DFT results

Within r2SCAN+rVV10, HfVSe2Te2 in P-6m2 is found to have an electronic density of states near the Fermi level (within about 0.2 eV) of 0.390 states/eV per atom, a spin polarisation in the vicinity of the Fermi level of 35.47 % and a maximum atom-resolved spin moment of 1.485 μB.